Simulation summary

According to PBEsol on r2SCAN+rVV10 geometries, Sc/P co-substituted rutile TiO₂ (1 Sc and 1 P per 16 f.u., each replacing one Ti) (lowest-energy ordering among those sampled, stress-free, SG Fmm2, parent rutile axes labelled so that a ≤ b) (remark: not checked against measurements) has an average Born effective charge of Sc along the a axis of 4.25 e, an average Born dynamical charge of Sc along b of 4.25 e, a Born effective charge along c averaged over all Sc ions of 5.10 e, an average Born effective charge of O along the a axis of -2.98 e, an average Born dynamical charge of O along b of -2.98 e and a Born effective charge along c averaged over all O ions of -3.61 e.